DFT results

GGA-PBE predicts that Zr2CN (space group P4/mmm, no. 123) has an electronic density of states near the Fermi level (within about 0.2 eV) of 0.255 states/eV per atom and a mean Fermi speed of 7.898 10⁵ m/s.
PET-MAD-S 1.6 (machine-learned potential) gives Ti4TaC5 (space group I4/mmm, no. 139) (under biaxial strain of +1.6% in the (100) plane, other dimensions fixed) an energy difference ΔE with respect to the unstrained lattice of 9.595 meV atom⁻¹ and a half-trace of the in-plane stress tensor (compression negative) of 8.992 GPa.
BLYP predicts that Sc2F3Cl3 (space group P-6m2, no. 187) (remark: doubtful: it includes the strain energy of another functional's geometry) has a ΔE_f of -2.57 eV atom⁻¹.
GGA-PBE predicts that Si2CGe (space group R3m) (+1.6% biaxial strain in the (0001) plane) has a unit-cell edge length a of 3.503 Å, a density of 3.718 g/cm3, an average nearest-neighbour interatomic distance of 2.053 Å, a minimum first-shell distance around Si of 1.914 Å and a longest Si bond length in the first coordination shell of 2.093 Å.